First-principles data

Zn$_{2}$Sb (space group P6$_{3}$/mmc) (keeping the Au$_{2}$Sb lattice) was studied in GGA-PBEsol, where its average nearest-neighbor distance equals 2.745 angstrom and its average nearest-neighbor distance at the 7-coordinate Zn site equals 2.805 angstrom.
Within HSE, silicon disulfide (space group Pna2$_{1}$) ((001)-plane biaxial strain: +1.5%, cell clamped out of plane) is found to have an average nearest-neighbor distance of 2.131 angstrom, a min. S–1NN distance of 2.130 angstrom and a maximum first-shell S–neighbour separation r$_{max}$ of 2.151 angstrom.
Within r²SCAN, MoZn$_{8}$ (space group I4/mmm) (keeping the MoPd$_{8}$ lattice) is found to have an average nearest-neighbor distance of 2.723 angstrom and an average nearest-neighbor distance at the 12-coordinate Zn site of 2.757 angstrom.
2H-tungsten disulfide (space group P6$_{3}$/mmc) (strained +3.38% in shear between [11$\bar{2}$0] and [0001]) was studied in HSE06+D3, where its average nearest-neighbor distance equals 2.390 angstrom, its min. S–1NN distance equals 2.390 angstrom and its maximum first-shell S–neighbour separation r$_{max}$ equals 2.392 angstrom.